r2SCAN gives Mn5Ga3Ge2 in Cmcm a bulk modulus of 62 GPa. r2SCAN+U predicts that Mn3In3TiSbO12 in R3 has a bulk modulus of 175 GPa. r2SCAN predicts that Al2S3 in C2/m has a bulk modulus of 84 GPa. r2SCAN+D4 gives GeSbI in R-3m a bulk modulus of 23 GPa.